Simulation summary

We ran r2SCAN on the (10-11) surface of Ta3C (R-3m) and found that its work function is 4.05 eV.
When NbMo (211) (Pm-3m, No. 221) is calculated with r2SCAN, the work function is 3.87 eV.
When B1 lanthanum monoselenide (100) is calculated with r2SCAN, the work function is 2.36 eV.
When WSi (103) (P4/nmm, No. 129) is calculated with r2SCAN, the work function is 4.50 eV.
We ran r2SCAN on the (111) surface of Ba3Sn2 (P4/mbm) and found that its work function is 2.46 eV.
When Nb3O (10-11) (R-3c, No. 167) is calculated with r2SCAN, the work function is 3.63 eV.
When the (21-31) surface of Cu6Ge (R-3) is calculated with r2SCAN, the work function is 4.87 eV.
We ran r2SCAN on Cu5Au4 (301) (I4/mmm, No. 139) and found that its work function is 5.00 eV.
We ran r2SCAN on the (102) surface of ScRhAl5 (P4/mmm) and found that its work function is 4.30 eV.
We ran r2SCAN on Cu3Au2 (105) (I4/mmm, No. 139) and found that its work function is 4.82 eV.
When La4Ir (001) (I41/amd, No. 141) is calculated with PBEsol, the work function is 2.64 eV.
When Hf2Zr2N3 (31-1) (C2/m, No. 12) is calculated with PBEsol, the work function is 2.92 eV.
When Sc4TeS2 (130) (Cmcm, No. 63) is calculated with r2SCAN, the work function is 3.05 eV.
We ran r2SCAN on Ti8Si (101) (I4/mmm, No. 139) and found that its work function is 4.06 eV.
When the (310) surface of Y2MgGe2 (P4/mbm) is calculated with r2SCAN, the work function is 3.61 eV.
When the (110) surface of Mo3Zn2N (P4132) is calculated with r2SCAN, the work function is 4.40 eV.
We ran r2SCAN on HfVAs (110) (I4/mmm, No. 139) and found that its work function is 3.68 eV.
We ran r2SCAN on the (211) surface of Tb2PdAg (Fm-3m) and found that its work function is 3.16 eV.
We ran r2SCAN on the (10-1) surface of NbP2 (C2/m) and found that its work function is 5.32 eV.
We ran r2SCAN+rVV10 on ZrTiAl (10-12) (P63/mmc, No. 194) and found that its work function is 4.00 eV.
We ran r2SCAN on HoAu2Zn9 (110) (I41/amd, No. 141) and found that its work function is 4.09 eV.
We ran r2SCAN on Mg2IrGa3 (111) (Cmcm, No. 63) and found that its work function is 3.83 eV.
We ran r2SCAN on the (11-20) surface of MnCu4In (P63mc) and found that its work function is 4.20 eV.
We ran r2SCAN on the (310) surface of Ba5Ag2Au2 (Cmce) and found that its work function is 2.44 eV.